DFT results

LAK on r2SCAN geometries predicts that an O atom (bonded to 3 In at 2.11 to 2.24 Å) in amorphous oxide of In and Zn in the atomic ratio 2:1 (non-defective cell, melt-quench realization 4) (remark: such values missed their lab check; a learned potential made the glass) has a quadrupole coupling C_Q of ¹⁷O of -3.63 MHz.

r2SCAN+rVV10 predicts that the band of the symmetric Hf-N stretch of N bonded to two C and Hf (mixed with the rock of CH3 bonded to N; symmetric N-C stretch of CH3 bonded to N; one mode per cell) at the reacting site after the step Hf(NMe2)4 → Hf(NMe2)3* + NMe2* on pristine Ge(100) in the p(2×2) asymmetric-dimer structure (in-plane cell area of 1.3 nm²) (remark: the product may have lower forms) has a harmonic wavenumber of 554 cm-1 and a harmonic wavenumber with D in place of H of 500 cm-1.

LAK on r2SCAN geometries gives an O atom (bonded to 2 Ga and 1 Zn at 1.84 to 1.90 Å) in amorphous oxide of Ga and Zn in the atomic ratio 2:1 (non-defective cell, melt-quench realization 4) (remark: such values missed their lab check; a learned potential made the glass) a quadrupole coupling C_Q of ¹⁷O of 3.77 MHz.

DFT (LDA) predicts that HfO₂ (polar orthorhombic, No. 29) doped with Y and W on 12.5% and 6.25% of the cation sites respectively (zero external stress, single Hf₂₆Y₄W₂O₆₄ SQS cell, concerted ferroelectric switching by O migration across the cation layers via Pbcm) (remark: the same calculation in r2SCAN+rVV10 missed its lab check; real films switch at far lower fields) has an intrinsic coercive field from the path's steepest slope (forward) of 22.0 MV/cm and an intrinsic coercive field from the path's steepest slope (backward) of 22.3 MV/cm.

RPBE gives diffusion of Pt within the plane of the Σ3 (111)/[11̄0] symmetric tilt GB of FCC Cu (remark: the same calculation in r2SCAN missed its lab check) an energy of the substitutional Pt above the most stable state of Pt there of 0.00 eV and an energy of the pair of substitutional Pt and a vacancy on Cu sites above the most stable state of Pt there of 0.99 eV.

r2SCAN on HSE06 geometries gives a cobalt substitutional on yttrium (Co_Y) in C-type Y₂O₃ (charge -2, spin 1, on the Y site with 6 O at a mean 2.28 Å, about C1 symmetry, nucleus: O with 4 Y at 2.24 to 2.30 Å, 3.74 Å from the atom with the most spin) (remark: in a test radical the isotropic part was over 25% off the all-electron value) an isotropic ¹⁷O hyperfine coupling a of 2.77 MHz and an axial ¹⁷O hyperfine coupling b (A∥ = a + 2b) of 0.42 MHz.

r2SCAN+rVV10 gives a parallel bilayer of CdI2-type ZnBr2 on PtSe2 sliding from AbC AbC to AbC BcA stacking (sites lettered from the bottom, anions in capitals, strained to a common lattice) (remark: not checked against measurements; the shear stress is rough) a peak interlayer shear stress (out of AbC BcA stacking) of 296 MPa.

PBE0-D3(BJ) on r2SCAN+rVV10 geometries gives the reaction Si-N + CH3OH → Si-OCH3 + H-N of one molecule with one Si-N bond in amorphous SiOCN containing 11 atomic percent hydrogen (modeled as Si₄₀O₄₀N₁₈C₁₀H₁₄) (attack at Si bearing 2 O and 2 N, one 1.74 Å bond chosen as representative, leaving N attached to 3 Si with its other bonds 107° and 124° from it) (remark: barely checked against measurements; the glass is a bond-switching model; probably about 0.2 eV too low, to judge by coupled cluster on molecules) a transition-state energy (relative to the free gas and the empty glass) of 1.79 eV and an activation barrier (from the molecule's lowest state beside the bond) of 2.52 eV.

LAK on r2SCAN+rVV10 geometries gives 2H-WSe₂ (P63/mmc) substitutionally doped with antimony to 6.7×10²⁰ cm⁻³ (2.08% of the selenium sites) (layered bulk crystal, periodic neutral dopants, pristine r2SCAN+rVV10 cell, no SOC) (remark: not checked against measurements; the sampled k-points may miss some valleys) a Fermi level below the valence band edge (undoped host with as many holes in jellium) of 0.302 eV.

r2SCAN+rVV10//rev-vdW-DF2 gives H2O adsorbed on Ir(111) precovered with 1.9 (EtCp) per nm² (1.61 nm² cell) (remark: the same calculation in rev-vdW-DF2 missed its lab check on clean surfaces; the clean surface's cell may differ in width; it binds differently on the clean surface) a change in adsorption energy from the clean surface (positive if weaker) of 0.13 eV.

DFT (r2SCAN) gives an O atom (bonded to 2 In and 2 Ga; to 1 In and 2 Ga without the defect; 3.28 Å from the defect) at an O vacancy holding one H (charge -1; as H on metal; the missing O was bonded to 2 In and 1 Ga; nearest metals In at 1.9 Å, In at 1.9 Å, Ga at 1.9 Å, In at 3.3 Å and Ga at 3.5 Å) in amorphous oxide of In and Ga in the atomic ratio 1:2 (remark: such values missed their lab check; a learned potential made the glass; metals trap two of the electrons, and in HSE06 such forms are almost never as stable as charge +1) a quadrupole coupling C_Q of ¹⁷O of 3.90 MHz and a field-gradient asymmetry η of 0.55.

rev-vdW-DF2 on r2SCAN+rVV10 geometries gives Ta on free-standing pristine 1L 1H-MoS₂ under +4% biaxial strain (tensile) (remark: the same calculation in r2SCAN+rVV10 missed its lab check) a binding energy (at its deepest site, against the free atom, positive if bound) of 5.38 eV.

TASK predicts that Ga_As near the HfO₂/GaAs(110) interface (site 1.1 Å inside GaAs from interface 1, where the upper (110) face of GaAs meets HfO₂, with 3 Ga and 1 Hf nearest neighbours) (remark: one site in one model; not converged with the cell's size; the same calculation in HSE06 missed its lab check) has a transition level above valence band of GaAs (0/-1) of 1.00 eV and a transition level above valence band of GaAs (-1/-2) of 1.04 eV.

r2SCAN+rVV10 predicts that the band of the bend of OH bonded to Al and In (the lower in wavenumber of 2 such; 2 modes per cell) at the reacting site after the step O-H* + AlMe3 → O-AlMe2* + CH4 on amorphous InGaZnO4 with 6.9 OH per nm² (1.2 nm² cell) (remark: such values missed their lab check in r2SCAN+rVV10; one small patch, and a learned potential made the glass; the product may have lower forms; less sure, as it couples to atoms that were held) has a harmonic wavenumber of the band's lowest mode of 387 cm-1 and a harmonic wavenumber of the band's highest mode of 408 cm-1.

DFT (r2SCAN) gives a defect pair of a nitrogen substitutional on oxygen and a magnesium substitutional on indium (N_O–Mg_In) in bixbyite In₂O₃ (charge +1, C1 symmetry, local vibrational mode: the 2nd highest of 2, in a phonon gap) (remark: its lab check passed, but had no case like this; may lie within the host's longitudinal optical band) an isotope shift of the harmonic wavenumber (²⁶Mg in place of ²⁴Mg at the defect's Mg) of -1.6 cm-1.

transition-state theory on RPBE//r2SCAN+rVV10 predicts that the reaction Ga(CH3)2* → GaCH3* + CH3* (decomposition of an adsorbed fragment; the group's CH3 moves to a surface In atom that is bonded to its site, and its Ga atom bonds to a surface P atom that is two bonds from its site) at two bonded surface atoms (In-CH3 and P-Ga(CH3)2) on otherwise clean InP(110) (1.47 nm² cell) (remark: r2SCAN+rVV10 missed its lab check on barriers) has a log10 of the rate constant of crossing the barrier in s⁻¹ (400 °C) of 6.6, a log10 of the rate constant of crossing the barrier in s⁻¹ (550 °C) of 7.7 and a log10 of the rate constant of crossing the barrier in s⁻¹ (700 °C) of 8.5.